First-principles data

At the rev-vdW-DF2 + harmonic transition-state theory level, outward diffusion of O at the ferromagnetic Co(0001) surface (θ_O = 4.2 nm⁻² (2 atoms/cell), least-bound atom, IS: lowest minimum at depth 2.15–4.3 Å, FS: lowest subsurface minimum at depth ≤ 2.15 Å, rest of the adlayer still adsorbed) (remark: not checked against measurements; a lower route may have been missed) shows a rate constant at 200 °C expressed as log₁₀(k/s⁻¹) of -2.1, a rate constant at 300 °C expressed as log₁₀(k/s⁻¹) of 0.5 and a rate constant at 400 °C expressed as log₁₀(k/s⁻¹) of 2.4.

At the RPBE + harmonic transition-state theory on rescaled rev-vdW-DF2 geometries and vibrations level, inward diffusion of N at the Pt(111) surface (the most weakly bound atom of an adsorbed layer of 10.6 N atoms/nm² (5 per cell), with the others left on the surface, from its most stable site on the surface to that up to 2.15 Å deep) (remark: not checked against measurements; metastable, as a structure with two adatoms bonded lies lower) shows a rate constant at 200 °C expressed as log₁₀(k/s⁻¹) of -2.4, a rate constant at 300 °C expressed as log₁₀(k/s⁻¹) of 0.3 and a rate constant at 400 °C expressed as log₁₀(k/s⁻¹) of 2.2.

According to BEEF-vdW + harmonic transition-state theory on rescaled rev-vdW-DF2 geometries and vibrations, F in-diffusion at θ-CuAl₂(001) (Al termination) (9.6 fluorine adatoms per square nanometer (7 per cell), all left on the surface but the most weakly bound, which moves from its best surface site to its best buried site no deeper than 2.15 Å) (remark: not checked against measurements; the layer reconstructs the surface, and other reconstructions may be lower; a whole plane shifted sideways, so it may depend on the slab's size; the saddle leads to a state with a displaced host atom) has a rate constant at 200 °C expressed as log₁₀(k/s⁻¹) of -2.0, a rate constant at 300 °C expressed as log₁₀(k/s⁻¹) of 0.6 and a rate constant at 400 °C expressed as log₁₀(k/s⁻¹) of 2.4.

According to transition-state theory on r2SCAN+rVV10, the reaction Si-Si + HCl → Si-Cl + H-Si of one molecule with one Si-Si bond in glassy SiO_x at x = 1.5 (Si₄₄O₆₆ structural model) (one site selected for a low-lying transition state, d(Si–Si) = 2.3 Å, attacked Si with 2 O and 2 Si neighbors, leaving Si with 3 O and 1 Si, ∠ at the latter = 107°, 108° and 116° from this bond) (remark: not checked against measurements; the glass is a bond-switching model; other bonds change too; may be several orders of magnitude too high; no tunnelling or back reaction) has a log10(k/s⁻¹) at 25 °C, with the molecule already next to the bond of -5.8 and a base-10 logarithm of the per-bond reaction rate in s⁻¹ under equilibrium with the gas phase (p = 1 bar, T = 25 °C) of -6.5.

According to r2SCAN+rVV10 + harmonic transition-state theory on rescaled rev-vdW-DF2 geometries and vibrations, inward migration of O at the mixed Si/Ti-terminated (131) surface of C54-TiSi₂ (axis order a < b < c, 1.4 O·nm⁻², most stable surface site → most stable subsurface site within the first 2.15 Å) (remark: not checked against measurements) has a rate constant at 200 °C expressed as log₁₀(k/s⁻¹) of -13.1, a rate constant at 300 °C expressed as log₁₀(k/s⁻¹) of -8.5 and a rate constant at 400 °C expressed as log₁₀(k/s⁻¹) of -5.3.

According to rev-vdW-DF2 + harmonic transition-state theory, F out-diffusion at the Si/Ti-terminated Ti₅Si₃(0001) surface (θ_F = 10.4 nm⁻² (5 atoms/cell), least-bound atom, IS: lowest minimum at depth 2.15–4.3 Å, FS: lowest subsurface minimum at depth ≤ 2.15 Å, rest of the adlayer still adsorbed) (remark: not checked against measurements) has a rate constant at 200 °C expressed as log₁₀(k/s⁻¹) of 1.2, a rate constant at 300 °C expressed as log₁₀(k/s⁻¹) of 3.1 and a rate constant at 400 °C expressed as log₁₀(k/s⁻¹) of 4.5.

At the r2SCAN+rVV10 + harmonic transition-state theory on rescaled rev-vdW-DF2 geometries and vibrations level, near-surface diffusion of O deeper into Co/Si-terminated CoSi(100) (5.1 oxygen adatoms per square nanometer (4 per cell), all left on the surface but the most weakly bound, which moves from its best surface site to its best buried site no deeper than 2.15 Å) (remark: not checked against measurements; the slab may have a lower magnetic state; rough, as the saddle is mainly a motion of other atoms; the saddle leads to a state with another adatom moved) shows a rate constant at 200 °C expressed as log₁₀(k/s⁻¹) of -7.4, a rate constant at 300 °C expressed as log₁₀(k/s⁻¹) of -3.9 and a rate constant at 400 °C expressed as log₁₀(k/s⁻¹) of -1.4.

At the rev-vdW-DF2 + harmonic transition-state theory level, O out-diffusion at the Ni/Si-terminated NiSi(010) surface (cell axes ordered b < a < c, 5.2 atoms/nm² of O (3 per cell), weakest-bound adatom, from the most stable site no deeper than 2.15 Å out to the most stable surface site, remaining adatoms on the surface) (remark: not checked against measurements; a whole plane shifted sideways, so it may depend on the slab's size; metastable, as a structure with a displaced host atom lies lower; a lower route may have been missed) shows a rate constant at 200 °C expressed as log₁₀(k/s⁻¹) of 9.4, a rate constant at 300 °C expressed as log₁₀(k/s⁻¹) of 10.1 and a rate constant at 400 °C expressed as log₁₀(k/s⁻¹) of 10.5.

At the r2SCAN+rVV10 + harmonic transition-state theory on rescaled rev-vdW-DF2 geometries and vibrations level, outward diffusion of N at the Si-terminated tetragonal WSi2(112) surface (the most weakly bound atom of an adsorbed layer of 4.8 N atoms/nm² (4 per cell), with the others left on the surface, from its most stable site 2.15 to 4.3 Å deep to that up to 2.15 Å deep) (remark: not checked against measurements) shows a rate constant at 200 °C expressed as log₁₀(k/s⁻¹) of 6.6, a rate constant at 300 °C expressed as log₁₀(k/s⁻¹) of 7.8 and a rate constant at 400 °C expressed as log₁₀(k/s⁻¹) of 8.6.

At the RPBE + harmonic transition-state theory on rescaled rev-vdW-DF2 geometries and vibrations level, inward migration of atomic nitrogen at the (10-11) surface of ruthenium (4.5 nitrogen adatoms per square nanometer (3 per cell), all left on the surface but the most weakly bound, which moves from its best surface site to its best buried site no deeper than 2.15 Å) (remark: not checked against measurements) shows a rate constant at 200 °C expressed as log₁₀(k/s⁻¹) of -6.7, a rate constant at 300 °C expressed as log₁₀(k/s⁻¹) of -3.1 and a rate constant at 400 °C expressed as log₁₀(k/s⁻¹) of -0.7.

At the r2SCAN+rVV10 + harmonic transition-state theory on rescaled rev-vdW-DF2 geometries and vibrations level, nitrogen outdiffusion at the molybdenum (111) surface (θ_N = 5.8 nm⁻² (3 atoms/cell), least-bound atom, IS: lowest minimum at depth 2.15–4.3 Å, FS: lowest subsurface minimum at depth ≤ 2.15 Å, rest of the adlayer still adsorbed) (remark: not checked against measurements) shows a rate constant at 200 °C expressed as log₁₀(k/s⁻¹) of -1.6, a rate constant at 300 °C expressed as log₁₀(k/s⁻¹) of 1.0 and a rate constant at 400 °C expressed as log₁₀(k/s⁻¹) of 2.8.

According to BEEF-vdW + harmonic transition-state theory on rescaled rev-vdW-DF2 geometries and vibrations, bulkward diffusion of B at Ni(111) (ferromagnetic) (B areal density 2.1 nm⁻², initial state: most stable surface site, final state: most stable subsurface site no deeper than 2.15 Å) (remark: not checked against measurements) has a rate constant at 200 °C expressed as log₁₀(k/s⁻¹) of 4.1, a rate constant at 300 °C expressed as log₁₀(k/s⁻¹) of 5.7 and a rate constant at 400 °C expressed as log₁₀(k/s⁻¹) of 6.8.

At the BEEF-vdW + harmonic transition-state theory on rescaled rev-vdW-DF2 geometries and vibrations level, near-surface diffusion of N deeper into Al/Rh-terminated RhAl(110) (N areal density 1.3 nm⁻², initial state: most stable surface site, final state: most stable subsurface site no deeper than 2.15 Å) (remark: not checked against measurements) shows a rate constant at 200 °C expressed as log₁₀(k/s⁻¹) of -7.6, a rate constant at 300 °C expressed as log₁₀(k/s⁻¹) of -4.1 and a rate constant at 400 °C expressed as log₁₀(k/s⁻¹) of -1.6.

At the transition-state theory on r2SCAN+rVV10 level, the reaction Ge-Ge + HF → Ge-F + H-Ge of one molecule with one Ge-Ge bond in GeSe (amorphous) (one site selected for a low-lying transition state, d(Ge–Ge) = 2.59 Å, attacked Ge with 2 Se and 1 Ge neighbors, leaving Ge with 3 Se and 1 Ge, ∠ at the latter = 107°, 116° and 122° from this bond) (remark: not checked against measurements; a learned potential made the glass; may be several orders of magnitude too high; no tunnelling or back reaction) shows a log10(k/s⁻¹) at 25 °C, with the molecule already next to the bond of 2.0 and a base-10 logarithm of the per-bond reaction rate in s⁻¹ under equilibrium with the gas phase (p = 1 bar, T = 25 °C) of -2.8.

At the RPBE + harmonic transition-state theory on rescaled rev-vdW-DF2 geometries and vibrations level, fluorine outdiffusion at the rhodium (110) surface (F areal density 1.6 nm⁻², from the energetically preferred site 2.15–4.3 Å below the surface to that in the top 2.15 Å) (remark: not checked against measurements) shows a rate constant at 200 °C expressed as log₁₀(k/s⁻¹) of 13.0, a rate constant at 300 °C expressed as log₁₀(k/s⁻¹) of 13.0 and a rate constant at 400 °C expressed as log₁₀(k/s⁻¹) of 13.1.

According to transition-state theory on r2SCAN+rVV10, the reaction Si-C + HCl → Si-Cl + H-C of one molecule with one Si-C bond in hydrogenated amorphous silicon carbide (SiC:H) with 42% H (modelled as Si40C44H60) (at one 1.95 Å bond picked as typical, with the attacked Si bonded to 1 H and 3 C, and the leaving C to 4 Si at angles of 108°, 109° and 110° to the bond) (remark: not checked against measurements; the glass is a bond-switching model; may be several orders of magnitude too high; the highest of 2 saddles; a higher saddle may lie on the way; no tunnelling or back reaction) has a log10(k/s⁻¹) at 25 °C, with the molecule already next to the bond of -23.8 and a base-10 logarithm of the per-bond reaction rate in s⁻¹ under equilibrium with the gas phase (p = 1 bar, T = 25 °C) of -44.0.